W (Im-3m): calculated and measured properties

C12
- calculated, r2SCAN0: 210 GPa
- calculated, r2SCAN: 206.1 GPa
- calculated, revPBE+D3: 211 GPa
- calculated, rVV10: 196 GPa
- calculated, PBE: 200.6 GPa
- calculated, revPBE: 194.7 GPa
- calculated, PBEsol: 214.9 GPa
- calculated, PW91: 200.5 GPa
- calculated, PET-OMAD-S (machine-learned potential): 222.5 GPa
- calculated, optB86b-vdW: 210 GPa
- calculated, PBEsol+SOC: 213.5 GPa
- calculated, TPSS: 211.5 GPa
- calculated, PBE0: 208 GPa
- calculated, HSE06: 206 GPa
- expt.: 201 GPa (single crystal)
- expt.: 204.4 GPa (bcc, 298 K)
- expt.: 198 GPa (cubic, single crystal, 293 K)
- expt.: 205 GPa (single crystal, 293 K)

C44
- calculated, SevenNet-0 (machine-learned potential): 22.75 GPa
- calculated, TPSS: 160 GPa
- calculated, PBEsol+SOC: 155.2 GPa
- calculated, r2SCAN0: 189 GPa
- calculated, PBEsol: 151.4 GPa
- calculated, PBE: 143.6 GPa
- calculated, LDA: 151.3 GPa
- calculated, optB86b-vdW: 141.9 GPa
- calculated, PET-OMAD-S (machine-learned potential): 126.6 GPa
- calculated, HSE06: 162.2 GPa
- calculated, r2SCAN: 151.5 GPa
- calculated, SG4: 154.8 GPa
- calculated, MACE-MPA-0 (machine-learned potential): 142.7 GPa
- calculated, r2SCAN+D3: 158 GPa
- expt.: 160.7 GPa (single crystal, 298 K)
- expt.: 151 GPa (bcc, single crystal, 298 K)
- expt.: 161 GPa (single crystal, 293 K)

C11
- calculated, GFN1-xTB (tight binding): 424.3 GPa
- calculated, optB86b-vdW: 536 GPa
- calculated, r2SCAN: 555.4 GPa
- calculated, MS2: 566 GPa
- calculated, PBEsol: 547.6 GPa
- calculated, HSEsol: 619 GPa
- calculated, LDA: 570.2 GPa
- calculated, vdW-DF2: 448.7 GPa
- calculated, BLYP: 469 GPa
- calculated, revTPSS: 553.5 GPa
- calculated, OFR2: 552 GPa
- calculated, HSE06: 580 GPa
- calculated, PBE0: 597 GPa
- calculated, PBE: 514.3 GPa
- expt.: 517 GPa (single crystal, 298 K)
- expt.: 502 GPa (single crystal, 298 K)
- expt.: 501 GPa (cubic, single crystal, 293 K)

Resistivity at 300 K
- calculated, the Boltzmann equation for a metal (on r2SCAN's electron-phonon coupling, with PBEsol's spin-orbit correction): 5.21 μΩ cm
- calculated, PBEsol: 5.133 μΩ cm
- calculated, r2SCAN: 5.071 μΩ cm
- calculated, PBEsol + spin-orbit coupling: 5.4 μΩ cm
- expt.: 5.49 μΩ cm (conductivity)
- expt.: 5.6 μΩ cm (bulk)
- expt.: 5.3 μΩ cm (bcc, 273 K)

Cohesive energy
- calculated, r2SCAN+rVV10: 8.4 eV/atom
- calculated, r2SCAN: 7.97 eV/atom
- calculated, PBE: 8.4 eV/atom
- expt.: 849.8 kJ/mol, or 8.808 eV per atom (standard enthalpy of atomisation)
- expt.: 859 kJ/mol, or 8.9 eV per atom (sublimation energy)

Density
- calculated, PBE: 18.92 g/cm³
- calculated, r2SCAN+rVV10: 19.33 g/cm³
- calculated, PBEsol: 19.44 g/cm³
- calculated, LDA: 19.69 g/cm³
- calculated, r2SCAN: 19.19 g/cm³
- expt.: 19.25 g/cm³ (near STP)